DFT results

Q: What does HSE06 give for O interstitial near the amorphous HfO2/amorphous In2O3 interface (1.4 Å from interface 1 in a-In2O3, coordinated by 2 In and 1 O in the +2 charge state and by 4 In in the -2 charge state) (remark: one site in one model; one charge is only metastable; the glass itself may hold the carrier; not converged with the cell's size; this method missed its lab check; includes rebonding)?
A: The vertical charge transition level above the VBM of amorphous In2O3 (charge -1 → 0) is 0.05 eV, the lattice relaxation energy following the vertical -1 → 0 transition is 2.30 eV and the total mass-weighted displacement, 0/-1 is 21.9 amu^½ Å.